We ran HSE06+BSE on Mg2H2O3 (No. 164) (uniaxially strained by -2% along [11-20]) and found that its EB of the lowest-lying direct exciton is 0.618 eV, its energy of the lowest optically active exciton is 5.231 eV and its RI at 589 nm (incl. excitons) is 1.706.

We ran G0W0+BSE on AlNbO4 (F-43m) and found that its EB of the lowest-lying direct exciton is 2.888 eV, its energy of the lowest optically active exciton is 5.265 eV and its RI at 589 nm (incl. excitons) is 1.582.

When Mg3Sb2O8 (R-3m) is calculated with HSE06+BSE, the EB of the lowest-lying direct exciton is 0.694 eV.

When ZrAl2CaO6 (No. 146) is calculated with HSE06+BSE, the EB of the lowest-lying direct exciton is 0.865 eV, the energy of the lowest optically active exciton is 5.276 eV and the RI at 589 nm (incl. excitons) is 2.076.